According to r²SCAN+D3(BJ), ordered ZrNBr0.25Cl0.25I0.5 (space group Fmm2) has an enthalpy of mixing ΔH_mix from the Pmm2 end members Zr2N2BrI and Zr2N2ClI of 0.051 meV atom⁻¹.